Calculations on PrPtCd4 (space group Cmcm, no. 63) with r²SCAN (remark: 4f moments left out) yield a net magnetization of 0.00 μ_B/atom.
With rev-vdW-DF2, we obtain for β-lead monoxide (space group Pbcm, no. 57) a net magnetization of 0.00 μ_B/atom.
Calculations on Hg3Ge (space group R-3m) with GGA-PBE yield a net magnetization of 0.00 μ_B/atom.
With r²SCAN, we obtain for Ni2Si5P7 (space group Imm2, no. 44) a net magnetization of 0.00 μ_B/atom.
Calculations on double perovskite Ba2CaTeO6 with r²SCAN yield a net magnetization of 0.00 μ_B/atom.
With r2SCAN+rVV10, we obtain for PtSc6Cl10 (space group P-1, no. 2) a net magnetization of 0.00 μ_B/atom.
Calculations on PbYCuSe2S (space group Cmcm, no. 63) with r²SCAN yield a net magnetization of 0.00 μ_B/atom.
With r²SCAN, we obtain for HfCo3BeB (space group P-6m2) (remark: the magnetic order is undecided) a net magnetization of 0.06 μ_B/atom.
With r2SCAN+rVV10, we obtain for NbSCl (space group R3m, no. 160) a net magnetization of 0.00 μ_B/atom.
Calculations on Pb2HfTiO6 (space group I4mm) with r²SCAN yield a net magnetization of 0.00 μ_B/atom.
With r²SCAN, we obtain for MgTi4C2S (space group P-6m2, no. 187) a net magnetization of 0.00 μ_B/atom.
With r2SCAN+rVV10, we obtain for ScBr3Cl2 (space group C2/m, no. 12) a net magnetization of 0.00 μ_B/atom.
Calculations on Y4IrI5 (space group C2/m, no. 12) with GGA-PBEsol yield a net magnetization of 0.00 μ_B/atom.
With r²SCAN, we obtain for Ga8Zr2N9 (space group P3m1, no. 156) a net magnetization of 0.00 μ_B/atom.
Calculations on BaAuIn3 (space group I4mm) with r2SCAN+rVV10 yield a net magnetization of 0.00 μ_B/atom.
With r²SCAN, we obtain for InNb2O5 (space group Cmmm) a net magnetization of 0.00 μ_B/atom.
Calculations on ThNiPb (space group F-43m, no. 216) with r²SCAN yield a net magnetization of 0.00 μ_B/atom.
Calculations on SbBr3 (antimony tribromide) (space group P31c, no. 159) with r2SCAN+D3 yield a net magnetization of 0.00 μ_B/atom.
With r²SCAN, we obtain for Heusler YPd2Sn a net magnetization of 0.00 μ_B/atom.
Calculations on In3AsSe3 (space group P3m1, no. 156) with HSE06+D3 yield a net magnetization of 0.00 μ_B/atom.
Calculations on LaSb2Te (space group Cmcm) with r2SCAN+rVV10 yield a net magnetization of 0.00 μ_B/atom.
With r²SCAN, we obtain for K2MgTa2O7 (space group R-3m) a net magnetization of 0.00 μ_B/atom.
Calculations on YPtZn (space group Pnma, no. 62) with r2SCAN+rVV10 yield a net magnetization of 0.00 μ_B/atom.
With r²SCAN, we obtain for ThNbN3 (space group R3c) a net magnetization of 0.00 μ_B/atom.